DFT results

Compound & System & Method & Remark & Result \\
\hline
a-InGaZnO$_4$ (6.9 OH/nm²) & surface O atom (bonded to Ga and 2 Zn; 2.8 Å below the adsorbate-free surface's top heavy atom) beside intact adsorbed pyridine, at a coverage of 0.86/nm² & PBEsol ΔSCF on r2SCAN+rVV10 geometries & its lab check passed, but had no case like this; one small patch, and a learned potential made the glass; the surface is metastable, as it has a lower form; a bond of the surface opens & O 1s XPS binding energy referred to the vacuum level of the surface before adsorption and calibrated to a single measured peak 534.84 eV; E$_B$(O 1s) − E$_B$(substrate O 1s) 0.19 eV \\
a-SiO$_2$ (4.1 OH/nm²) & reaction O-H* + MoO2Cl2 → O-MoO2Cl* + HCl at a full inhibitor layer of (dimethylamino)trimethylsilane (bound by SiMe3(NMe2) + H* → SiC3H9* + C2H7N; 2.8 per nm²), A = 1.45 nm² per cell & r2SCAN+rVV10 & one patch of a glass that a learned potential made; the slab has a lower form & Bader charge of the reacting O atom at the transition state -1.40 e; Bader charge of the reacting H atom at the transition state 0.52 e; Bader charge of the reacting Mo atom at the transition state 2.54 e; Bader charge of the reacting Cl atom at the transition state -0.57 e \\